First-principles data

Hf5CuSb3 (P63/mcm) by r2SCAN (remark: without LO-TO splitting) -> top zone-centre optical mode 214 cm^-1
RbS2IO8 (C2/m) by r2SCAN (remark: has imaginary modes; without LO-TO splitting) -> top zone-centre optical mode 1326 cm^-1
Y2AgBiO6 (R3) by r2SCAN (remark: without LO-TO splitting) -> top zone-centre optical mode 592 cm^-1
Pd3(AsO4)2 (P-1) by r2SCAN (remark: without LO-TO splitting) -> top zone-centre optical mode 866 cm^-1
C2H2O4Pb (P212121) by r²SCAN+rVV10 (remark: without LO-TO splitting) -> top zone-centre optical mode 3033 cm^-1
Sc4O (Cmce) by r2SCAN (remark: without LO-TO splitting) -> top zone-centre optical mode 376 cm^-1
CdZnSe2 (R3m) by r²SCAN+rVV10 (remark: without LO-TO splitting) -> top zone-centre optical mode 214 cm^-1
K2Co(HPO3)2·2H2O (C2/m) by r²SCAN+U (remark: without LO-TO splitting) -> top zone-centre optical mode 3497 cm^-1
Al2CS (P-4m2) by r2SCAN (remark: without LO-TO splitting) -> top zone-centre optical mode 715 cm^-1
Ag2CuPSe4 (I-4) by r2SCAN (remark: has imaginary modes; without LO-TO splitting) -> top zone-centre optical mode 366 cm^-1
Y3Co2Ge3 (Cmcm) by r2SCAN (remark: without LO-TO splitting) -> top zone-centre optical mode 265 cm^-1
Sr2FeOsO6 (Fm-3m) by r²SCAN+U (remark: has imaginary modes; without LO-TO splitting) -> top zone-centre optical mode 814 cm^-1
perovskite SrHfS3 (Pnma) by r2SCAN (remark: without LO-TO splitting) -> top zone-centre optical mode 365 cm^-1
RbCuO (I4/mmm) by r2SCAN (remark: without LO-TO splitting) -> top zone-centre optical mode 606 cm^-1
MnTa2F12 (P-1) by r²SCAN+U+rVV10 (remark: without LO-TO splitting) -> top zone-centre optical mode 731 cm^-1
scheelite-type AgIO4 by r2SCAN (remark: without LO-TO splitting) -> top zone-centre optical mode 796 cm^-1
SmMoO4Cl (C2/m) by r2SCAN (remark: without LO-TO splitting) -> top zone-centre optical mode 965 cm^-1
HgC4N2H4Cl2 (Imma) by r²SCAN+rVV10 (remark: without LO-TO splitting) -> top zone-centre optical mode 3232 cm^-1
tridymite-type AlPO4 (P63mc) by r2SCAN (remark: has imaginary modes; without LO-TO splitting) -> top zone-centre optical mode 1283 cm^-1
ScSb3Te6 (R-3m) by r²SCAN+rVV10 (remark: without LO-TO splitting) -> top zone-centre optical mode 215 cm^-1
beta-Nb2C (P-31m) by r2SCAN (remark: without LO-TO splitting) -> top zone-centre optical mode 640 cm^-1
Cs2PtCl4 (P4/mmm) by r²SCAN+rVV10 (remark: without LO-TO splitting) -> top zone-centre optical mode 324 cm^-1
Sc2(TeO3)3 (P63/m) by r2SCAN (remark: without LO-TO splitting) -> top zone-centre optical mode 889 cm^-1
FeSbSe (P21/c) by r2SCAN (remark: without LO-TO splitting) -> top zone-centre optical mode 321 cm^-1